Task: estimate the r2SCAN result for an Al dopant on a Ge site in ordered TaWGe0.5Si3.5 [Cm, No. 8] (1 out of 4).
Answer: ΔE_sub -0.14 eV

Q: What does PET-OMat-S (machine-learned potential) give for a vanadium dopant on a Mn site in CuAu-I-type PtMn (1 out of 16)?
A: The ΔE_sub is -0.27 eV.

Task: estimate the r2SCAN result for a Cu dopant on a Zn site in B2 LaZn (1 out of 16).
Answer: ΔE_sub 0.49 eV

Task: estimate the PBE result for a S dopant on a N site (next to 1 Ge and 3 Si) in Ge1 N4 Si2 [Imma, No. 74] (1 out of 16).
Answer: ΔE_sub 3.41 eV

Task: estimate the PBE result for a Bi dopant on a Si site (site 1 of 2) in N8 Si5 Zr1 [I-4, No. 82] (1 out of 10).
Answer: ΔE_sub 5.30 eV

Task: estimate the PET-OMat-S+D3(BJ) (machine-learned potential) result for a Sn dopant on a Sb site in Br3 Sb1 [R-3, No. 148] (1 out of 8).
Answer: ΔE_sub -0.14 eV

Q: What does PBEsol+D3(BJ) give for a P dopant on an O site (site 2 of 2) in Cd1 O4 Si1 Zn1 [I212121, No. 24] (1 out of 16) (remark: doubtful: it includes the strain energy of another functional's geometry)?
A: The ΔE_sub is 5.32 eV.

Task: estimate the PBE+D3(BJ) result for Te substituting for P in zinc-blende GaP [F-43m] (1 in 16).
Answer: ΔE_sub 1.51 eV

Task: estimate the r2SCAN result for a N dopant on an O site (site 2 of 2) in Ni3 O6 Te1 [R3, No. 146] (1 out of 24) (remark: not the ground state; doubtful: it includes the strain energy of another functional's geometry).
Answer: ΔE_sub 3.75 eV

Task: estimate the MACE-MPA-0 (machine-learned potential) result for a Sn dopant on a Sc site in Au1 O2 Sc1 [R-3m, No. 166] (1 out of 7).
Answer: ΔE_sub 4.71 eV

Q: What does PBE+D3(BJ) give for a N dopant on an O site (site 1 of 2) in ordered Ga0.5Al1.5O3 [R3, No. 146] (1 out of 24) (remark: doubtful: it includes the strain energy of another functional's geometry)?
A: The ΔE_sub is 5.11 eV.

Q: What does rev-vdW-DF2 give for Sn substituting for Sb (site 1 of 2) in GeSb2S4 [R3m] (1 in 8)?
A: The ΔE_sub is -0.44 eV.

Q: What does PBEsol give for a Ni dopant on a Co site (next to 9 Co and 3 Pd) in Co5 Pd1 [R32, No. 155] (1 out of 20)?
A: The ΔE_sub is -0.07 eV.

Q: What does PBEsol give for Al substituting for Si (site 2 of 2) in Pd2Si [P31m] (1 in 9) (remark: doubtful)?
A: The ΔE_sub is 0.19 eV.

Q: What does PBEsol give for a Hf dopant on a Nb site in Al5 Cu1 Nb1 Ti1 [P4/mmm, No. 123] (1 out of 4)?
A: The ΔE_sub is 0.14 eV.

Task: estimate the SevenNet-l3i5 (machine-learned potential) result for a F dopant on an O site (next to 4 Sn) in ordered Sn0.5Ge0.5O [P4/nmm, No. 129] (1 out of 16) (remark: doubtful: it includes the strain energy of another functional's geometry).
Answer: ΔE_sub -0.35 eV